Simulation summary

Within ωB97M-V/SMD//B3LYP-D4, the first transition state in the aqueous cleavage of the Si-Si bond of Si(OH)3-SiH3 (a cluster model of silicon) by H2F3⁻ (3 further explicit waters, etchant at 1 mol/L, associative path; at this point: Si-F forms) is found to have a Si(central)–Si(leaving) Wiberg index of 0.90, a central Si atomic charge (IAO) of 1.54 e, a partial charge on the leaving silicon from intrinsic atomic orbital analysis of 0.30 e and a Wiberg bond index of the forming Si–F bond of 0.08. the first transition state in the aqueous cleavage of the Si-Si bond of Si(OH)-Si across the dimer of a nine-atom cage cut from Si(100) and capped with H (a cluster model of silicon) by HF (3 further explicit waters, etchant at 1 mol/L, associative path; at this point: Si-F forms and 2 H transfers) was studied in ωB97M-V/SMD//B3LYP-D4, where its Si(central)–Si(leaving) Wiberg index equals 0.90, its central Si atomic charge (IAO) equals 0.73 e, its partial charge on the leaving silicon from intrinsic atomic orbital analysis equals -0.01 e and its Wiberg bond index of the forming Si–F bond equals 0.26. Within ωB97M-V/SMD//B3LYP-D4, the second transition state in the aqueous oxidation of the Si-Si bond of Si(OH)F-Si on an edge of a ten-atom cage cut from silicon and capped with H, as on a (100) face (a cluster model of silicon) by HO2⁻ (3 further explicit waters, etchant at 1 mol/L, multistep oxidation; at this point: Si-O forms, Si-Si breaks, O-O breaks and H transfer) is found to have a Si(central)–Si(leaving) Wiberg index of 0.64, a central Si atomic charge (IAO) of 1.29 e and a partial charge on the leaving silicon from intrinsic atomic orbital analysis of -0.03 e. Within ωB97M-V/SMD//B3LYP-D4, the first intermediate in the aqueous cleavage of the Si-Si bond of SiH2(OH)-Si(OH)3 (a cluster model of silicon) by HF (3 further explicit waters, etchant at 1 mol/L, associative path; at this point: adduct) is found to have a Si(central)–Si(leaving) Wiberg index of 0.87, a central Si atomic charge (IAO) of 0.83 e, a partial charge on the leaving silicon from intrinsic atomic orbital analysis of 1.46 e and a WBI of the newly formed Si–F bond of 0.26. the first intermediate in the aqueous cleavage of the Si-Si bond of Si(OH)3-SiH2OH (a cluster model of silicon) by water (3 further explicit waters, in pure water, associative path; at this point: adduct) was studied in ωB97M-V/SMD//B3LYP-D4, where its Si(central)–Si(leaving) Wiberg index equals 0.83, its central Si atomic charge (IAO) equals 1.53 e and its partial charge on the leaving silicon from intrinsic atomic orbital analysis equals 0.68 e. the first intermediate in the aqueous cleavage of the Si-Si bond of Si(OH)3-SiH3 (a cluster model of silicon) by HF2⁻ with NH4⁺ (3 further explicit waters, etchant at 1 mol/L, its parts already together, associative path; at this point: adduct) was studied in ωB97M-V/SMD//B3LYP-D4, where its Si(central)–Si(leaving) Wiberg index equals 0.86, its central Si atomic charge (IAO) equals 1.57 e, its partial charge on the leaving silicon from intrinsic atomic orbital analysis equals 0.25 e and its WBI of the newly formed Si–F bond equals 0.44. Within ωB97M-V/SMD//B3LYP-D4, the first transition state in the aqueous cleavage of the Si-Si bond of SiH(GeH3)2-SiH3 (a cluster model of SiGe) by water (3 further explicit waters, in pure water, direct path with no adduct; at this point: Si-O forms, Si-Si breaks and H transfer) is found to have a Si(central)–Si(leaving) Wiberg index of 0.29, a central Si atomic charge (IAO) of 0.65 e, a partial charge on the leaving silicon from intrinsic atomic orbital analysis of -0.18 e and a Wiberg bond index of the forming Si–O bond of 0.66. the second transition state in the aqueous cleavage of the Si-Si bond of Si(OH)3-SiH3 (a cluster model of silicon) by F⁻ (no further explicit waters, etchant at 1 mol/L, associative path; at this point: Si-Si breaks) was studied in ωB97M-V/SMD//B3LYP-D4, where its Si(central)–Si(leaving) Wiberg index equals 0.23, its central Si atomic charge (IAO) equals 1.91 e and its partial charge on the leaving silicon from intrinsic atomic orbital analysis equals -0.27 e. the intermediate in the aqueous oxidation of the Si-Si bond of SiH(SiH3)2-SiH3 (a cluster model of silicon) by H2O2 with HF (3 further explicit waters, etchant at 1 mol/L, its parts already together, multistep oxidation; at this point: with the bond whole) was studied in ωB97M-V/SMD//B3LYP-D4, where its Si(central)–Si(leaving) Wiberg index equals 0.93, its central Si atomic charge (IAO) equals -0.02 e and its partial charge on the leaving silicon from intrinsic atomic orbital analysis equals 0.51 e. Within ωB97M-V/SMD//B3LYP-D4, the first intermediate in the aqueous cleavage of the Si-Si bond of Si(OH)-Si at a corner of a ten-atom cage cut from silicon and capped with H, as on a (111) face (a cluster model of silicon) by HF2⁻ (3 further explicit waters, etchant at 1 mol/L, associative path; at this point: adduct) is found to have a Si(central)–Si(leaving) Wiberg index of 0.75, a central Si atomic charge (IAO) of 0.81 e, a partial charge on the leaving silicon from intrinsic atomic orbital analysis of 0.03 e and a WBI of the newly formed Si–F bond of 0.35. the intermediate in the aqueous oxidation of the Si-Si bond of Si(SiH3)F2-SiH3 (a cluster model of silicon) by H2SO5 (3 further explicit waters, etchant at 1 mol/L, its parts already together, multistep oxidation; at this point: adduct) was studied in ωB97M-V/SMD//B3LYP-D4, where its Si(central)–Si(leaving) Wiberg index equals 0.90, its central Si atomic charge (IAO) equals 1.17 e, its partial charge on the leaving silicon from intrinsic atomic orbital analysis equals 0.31 e and its WBI of the newly formed Si–O bond equals 0.41. the second transition state in the aqueous cleavage of the Si-Si bond of SiH2-SiH2 in the ring SiH2(SiH2)3 (a cluster model of amorphous silicon) by HF (3 further explicit waters, etchant at 1 mol/L, associative path; at this point: Si-Si breaks) was studied in ωB97M-V/SMD//B3LYP-D4, where its Si(central)–Si(leaving) Wiberg index equals 0.66, its central Si atomic charge (IAO) equals 0.57 e and its partial charge on the leaving silicon from intrinsic atomic orbital analysis equals -0.08 e. Within ωB97M-V/SMD//B3LYP-D4, the first transition state in the aqueous cleavage of the Si-Si bond of SiH3-SiH3 (a cluster model of silicon) by F⁻ (3 further explicit waters, etchant at 1 mol/L, associative path; at this point: Si-F forms) is found to have a Si(central)–Si(leaving) Wiberg index of 0.99, a central Si atomic charge (IAO) of 0.50 e, a partial charge on the leaving silicon from intrinsic atomic orbital analysis of 0.36 e and a Wiberg bond index of the forming Si–F bond of 0.19. Within ωB97M-V/SMD//B3LYP-D4, the first intermediate in the aqueous cleavage of the Si-Si bond of SiH2(OH)-SiH2OH (a cluster model of silicon) by OH⁻ (3 further explicit waters, etchant at 1 mol/L, associative path; at this point: adduct) is found to have a Si(central)–Si(leaving) Wiberg index of 0.91, a central Si atomic charge (IAO) of 0.85 e and a partial charge on the leaving silicon from intrinsic atomic orbital analysis of 0.74 e. Within ωB97M-V/SMD//B3LYP-D4, the first intermediate in the aqueous cleavage of the Si-Si bond of Si(OH)F2-SiH3 (a cluster model of silicon) by HF (3 further explicit waters, etchant at 1 mol/L, associative path; at this point: adduct) is found to have a Si(central)–Si(leaving) Wiberg index of 0.90, a central Si atomic charge (IAO) of 1.63 e and a partial charge on the leaving silicon from intrinsic atomic orbital analysis of 0.30 e. Within ωB97M-V/SMD//B3LYP-D4, the first transition state in the aqueous cleavage of the Si-Si bond of SiH(SiH3)(OH)-SiH3 (a cluster model of silicon) by acid hydrolysis with H3O⁺ (3 further explicit waters, etchant at 1 mol/L, associative path; at this point: Si-O forms and H transfer) is found to have a Si(central)–Si(leaving) Wiberg index of 0.98, a central Si atomic charge (IAO) of 0.61 e, a partial charge on the leaving silicon from intrinsic atomic orbital analysis of 0.38 e and a Wiberg bond index of the forming Si–O bond of 0.17. Within ωB97M-V/SMD//B3LYP-D4, the second transition state in the aqueous cleavage of the Si-Si bond of Si(SiH3)2(OH)-SiH3 (a cluster model of silicon) by water (helped by HF) (3 further explicit waters, etchant at 1 mol/L, associative path; at this point: Si-Si breaks and 2 H transfers) is found to have a Si(central)–Si(leaving) Wiberg index of 0.10, a central Si atomic charge (IAO) of 1.00 e and a partial charge on the leaving silicon from intrinsic atomic orbital analysis of -0.26 e. the second transition state in the aqueous cleavage of the Si-Si bond of SiH2-SiH2 in the ring SiH2(SiH2)5 (a cluster model of amorphous silicon) by OH⁻ (3 further explicit waters, etchant at 1 mol/L, associative path; at this point: Si-Si breaks) was studied in ωB97M-V/SMD//B3LYP-D4, where its Si(central)–Si(leaving) Wiberg index equals 0.73, its central Si atomic charge (IAO) equals 0.56 e and its partial charge on the leaving silicon from intrinsic atomic orbital analysis equals 0.02 e. Within ωB97M-V/SMD//B3LYP-D4, aqueous SiF-Si across the dimer of a nine-atom cage cut from Si(100) and capped with H (before any attack on the bond shown by the dash) is found to have a Si(central)–Si(leaving) Wiberg index of 0.94, a central Si atomic charge (IAO) of 0.60 e, a partial charge on the leaving silicon from intrinsic atomic orbital analysis of 0.01 e, a HOMO energy level (E_HOMO) of -8.915 eV and a LUMO eigenvalue (state may have diffuse character) of -0.143 eV. the second intermediate in the aqueous oxidation of the Si-Si bond of Si(OH)3-SiH3 (a cluster model of silicon) by H2O2 (3 further explicit waters, etchant at 1 mol/L, multistep oxidation; at this point: adduct) was studied in ωB97M-V/SMD//B3LYP-D4, where its Si(central)–Si(leaving) Wiberg index equals 0.88, its central Si atomic charge (IAO) equals 1.49 e and its partial charge on the leaving silicon from intrinsic atomic orbital analysis equals 0.31 e.